Compound	Case	Method	Remark	Result
otherwise H-terminated Si₀.₇₅Ge₀.₂₅(001)-(2×1)	reaction SiHCl3(g) → SiHCl2* + Cl* (dissociative adsorption) at the two atoms of one dimer (bare Si and bare Si), 2.41 nm² surface cell	r²SCAN+rVV10	not checked against measurements; one random arrangement of the alloy	E_ads of the unreacted molecule (negative = bound) -0.35 eV; reaction energy ΔE, separated reactants → product -2.44 eV
Si(100)-(2×1), with one F on each dimer atom	etch step F2(g) → F (on a further Si and a further Si) + F (on the site's own Si), with the surface's Si-Si parted (the first reaction of F2 near the Si-Ge back bond of (*Ge)2SiF2; once the site has reacted with 1 F2; Ge in place of three of the site's Si neighbours), 1.18 nm² cell	rev-vdW-DF2//r²SCAN+rVV10	not checked against measurements	adsorption energy E_ads prior to reaction, with negative values for exothermic adsorption -0.10 eV; ΔE_rxn (separated reactants → product) -5.90 eV